Calculated properties

## YAu2(001) surface in I4/mmm, 17.9-Å-thick slab
DFT (LDA) results
DOS within ~0.2 eV of E_F: 0.531 states/eV per atom